DFT results

According to rev-vdW-DF2, the reaction Co(iPr-amd)2* → Co(CH3CH(CH3)NC(CH2)NCH(CH3)CH3)(iPr-amd)* + H* on Si-terminated CoSi2(111) precovered with 0.7 iPr-amd per nm² (1.49 nm² cell, iPr-amd: N,N'-diisopropylacetamidinate) (remark: this method missed its lab check on clean surfaces' barriers; the barrier may be far too high, as the path may not begin at the reactant's lowest pose) has an activation barrier from the adsorbed reactant of 1.45 eV and an energy of the transition state relative to the gas-phase reactant of -0.07 eV.
According to optB88-vdW//rev-vdW-DF2, HCOOH* dissociation to HCO* + OH* on Mo(321) with 1.8 acac/nm² preadsorbed (1.67 nm² cell, acac: acetylacetonate) (remark: the same calculation in rev-vdW-DF2 missed its lab check on clean surfaces' barriers; the layer has a lower arrangement that the search missed) has an activation barrier from the adsorbed reactant of 0.27 eV and a reverse activation barrier from the separately adsorbed products of 2.10 eV.
At the RPBE//rev-vdW-DF2 level, the reaction RuOF4* → RuOF3* + F* on Ru(0001) precovered with 7.9 NH per nm² (1.02 nm² cell) (remark: the layer rearranges into a higher form than its reference, and a lower one may exist; the barrier may be too high, as the path starts above the reactants' lowest state) shows an activation barrier from the adsorbed reactant of 0.66 eV.
At the r2SCAN+rVV10//rev-vdW-DF2 level, the isomerization of adsorbed cyclo[C(CF$_{3}$)CHC(CF$_{3}$)OSiO] to adsorbed SiOC(CF$_{3}$)(CHC(CF$_{3}$)(O)) on the (111) facet of Ir (remark: the same calculation in rev-vdW-DF2 missed its lab check) shows an activation barrier from the adsorbed reactant of 0.48 eV.
At the rev-vdW-DF2 level, the reaction SiH3Cl* → SiH2Cl* + H* on Si-terminated TaSi2(10-12) precovered with 7.9 CH3O per nm² (1.53 nm² cell) (remark: this method missed its lab check on clean surfaces' barriers; the surface itself rearranges; an adsorbed state may be short-lived; it may split as it lands; the layer has a lower arrangement that the search missed; the saddle has no imaginary mode on a rigid slab; the search may have missed a lower arrangement of the layer; may include a further rebuilding of the surface; the saddle is mainly another motion than the bond's breaking) shows an activation barrier from the adsorbed reactant of 0.31 eV.
According to rev-vdW-DF2, C$_{2}$H$_{2}$* → CHC* + H*, Al/Cu-terminated η2-CuAl(001), axes b < c < a (remark: this method missed its lab check) has an activation barrier from the adsorbed reactant of 1.56 eV and an energy of the transition state relative to the gas-phase reactant of -0.50 eV.
At the RPBE//rev-vdW-DF2 level, the reaction TiBr4* → TiBr3* + Br* on Al-terminated γ-TiAl(110) precovered with 8.8 CH3 per nm² (1.37 nm² cell) (remark: the surface itself rearranges; the layer rearranges into a lower form than its reference; counts from the reactant's rearranged layer; the top may be too high, as its layer is in a higher form than the reactant's; the search may have missed a lower arrangement of the layer; may include a further rebuilding of the surface; the layer is metastable; only an estimate, as no saddle converged; the reactant is unbound in this method, so this means little) shows an activation barrier from the adsorbed reactant of 1.19 eV.
At the r2SCAN+rVV10//rev-vdW-DF2 level, the elementary reaction AlCpCl2* → AlCpCl* + Cl* at the Al/Ru-terminated (110) face of RuAl (remark: the same calculation in rev-vdW-DF2 missed its lab check; an adsorbate's ring lies on the surface, and has nearly left its metal; the slab's lower magnetic state isn't used; the top lies below the separated reactants or products) shows an activation barrier from the adsorbed reactant of 0.34 eV.
According to RPBE//rev-vdW-DF2, the reaction SiI2OCH(CH3)2* → SiIOCH(CH3)2* + I* on Si-terminated C49-TiSi2(021) (axes a < c < b) (remark: the saddle is mainly another motion than the bond's breaking) has an activation barrier from the adsorbed reactant of 0.20 eV.
According to optB88-vdW//rev-vdW-DF2, SiCl$_{3}$* → SiCl$_{2}$* + Cl* on Rh(100) (remark: the same calculation in rev-vdW-DF2 missed its lab check) has an activation barrier from the adsorbed reactant of 0.04 eV.
According to r2SCAN+rVV10//rev-vdW-DF2, the reaction iPr-amd* → CH3CH(CH3)NCCH3* + CH3CH(CH3)N* on Al/Cu-terminated θ-CuAl2(101) (iPr-amd: N,N'-diisopropylacetamidinate) (remark: the same calculation in rev-vdW-DF2 missed its lab check) has an activation barrier from the adsorbed reactant of 1.37 eV.
According to RPBE//rev-vdW-DF2, the reaction WF6* → WF5* + F* on Si-terminated tetragonal WSi2(112) precovered with 14.5 Si per nm² (1.24 nm² cell) (remark: an adsorbed state may be short-lived; the search may have missed a lower arrangement of the layer; the saddle is mainly another motion than the bond's breaking) has an activation barrier from the adsorbed reactant of 0.28 eV.
According to optB88-vdW//rev-vdW-DF2, the dissociation of adsorbed CH$_{3}$CCCCH$_{2}$ into adsorbed CH$_{3}$CC and CH$_{2}$C on mixed Al/Rh-terminated RhAl(110) precovered with 15.8 aluminum atoms per nm² (1.01 nm² cell) (remark: the same calculation in rev-vdW-DF2 missed its lab check on clean surfaces' barriers; the surface itself rearranges; only an estimate, as no saddle converged) has an activation barrier from the adsorbed reactant of 1.32 eV and a reverse activation barrier from the separately adsorbed products of 1.40 eV.
At the optB88-vdW//rev-vdW-DF2 level, the reaction Si2H6* → SiH3SiH2* + H* on Ni/Si-terminated NiSi(111) precovered with 6.9 Cl per nm² (1.16 nm² cell) (remark: the same calculation in rev-vdW-DF2 missed its lab check on clean surfaces' barriers; the surface itself rearranges) shows an activation barrier from the adsorbed reactant of 0.47 eV.
According to r2SCAN+rVV10//rev-vdW-DF2, the reaction SiH3Cl* → SiH2Cl* + H* on Co/Si-terminated CoSi(100) precovered with 4.3 PF3 per nm² (1.17 nm² cell) (remark: the same calculation in rev-vdW-DF2 missed its lab check on clean surfaces' barriers; it may split as it lands; the slab's lower magnetic state isn't used) has an activation barrier from the adsorbed reactant of 0.09 eV.
According to RPBE//rev-vdW-DF2, the reaction SiH3N(CH3)2* → N(CH3)2* + SiH3* on Ru/Si-terminated CsCl-type RuSi(110) precovered with 12.3 F per nm² (0.97 nm² cell) (remark: the surface itself rearranges; the layer rearranges into a lower form than its reference; an adsorbed state may be short-lived; it may split as it lands; the layer has a lower arrangement that the search missed; counts from the reactant's rearranged layer; the top may be too high, as its layer is in a higher form than the reactant's; may include a further rebuilding of the surface; only an estimate, as no saddle converged) has an activation barrier from the adsorbed reactant of 6.76 eV.
According to rev-vdW-DF2, the reaction Ta(CH$_{3}$)$_{3}$Cl$_{2}$* → Ta(CH$_{2}$)(CH$_{3}$)$_{2}$Cl$_{2}$* + H* on Al-terminated Al$_{3}$Ta(110) precovered with 3.6 CH$_{3}$CH(CH$_{2}$)CH$_{3}$ per nm² (1.4 nm² cell) (remark: this method missed its lab check on clean surfaces' barriers; the layer rearranges into a higher form than its reference, and a lower one may exist) has an activation barrier from the adsorbed reactant of 1.58 eV and an energy of the transition state relative to the gas-phase reactant of 1.13 eV.
According to RPBE//rev-vdW-DF2, the reaction Ti(CH3CH(CH3)O)4* → TiO(CH3CH(CH3)O)3* + CH3CHCH3* on N/Ti-terminated TiN(100) has an activation barrier from the adsorbed reactant of 1.14 eV and an energy of the transition state relative to the gas-phase reactant of 0.80 eV.
At the r2SCAN+rVV10//rev-vdW-DF2 level, CH$_{2}$NH$_{2}$* → CH$_{2}$NH* + H* on the Al-terminated Ni$_{2}$Al$_{3}$(10$\bar{1}$1) surface (remark: the same calculation in rev-vdW-DF2 missed its lab check) shows an activation barrier from the adsorbed reactant of 1.20 eV.
According to rev-vdW-DF2, the MoSi$_{2}$(110) surface step SiH$_{2}$N(CH$_{3}$)$_{2}$(a) → SiHN(CH$_{3}$)$_{2}$(a) + H(a) (tetragonal phase, Mo/Si-terminated) (remark: this method missed its lab check) has an activation barrier from the adsorbed reactant of 0.35 eV.
According to RPBE//rev-vdW-DF2, the reaction Al(N(CH3)2)(C2H5)2* → Al(N(CH3)2)(C2H5)* + C2H5* on Al-terminated D023-ZrAl3(110) has an activation barrier from the adsorbed reactant of 0.08 eV and an energy of the transition state relative to the gas-phase reactant of -0.54 eV.
According to rev-vdW-DF2, CH$_{2}$C(O)CHCCH* → CH$_{2}$C(O)CHCC* + H* on the Al-terminated NiAl(100) surface (remark: this method missed its lab check) has an activation barrier from the adsorbed reactant of 1.32 eV.
According to RPBE//rev-vdW-DF2, the H-elimination step cyclo[C(O)CH$_{2}$CH$_{2}$CHCHCH$_{2}$CH$_{2}$CH]* → cyclo[C(O)CH$_{2}$CH$_{2}$CCHCH$_{2}$CH$_{2}$CH]* + H* on an Pt(111) slab has an activation barrier from the adsorbed reactant of 0.84 eV.
At the rev-vdW-DF2 level, the SiF$_{3}$N(CH$_{3}$)$_{2}$* → SiF$_{2}$N(CH$_{3}$)$_{2}$* + F* step on ZrSi$_{2}$(021) with Si termination and axes c < a < b (remark: this method missed its lab check) shows an activation barrier from the adsorbed reactant of 0.42 eV and an energy of the transition state relative to the gas-phase reactant of -0.09 eV.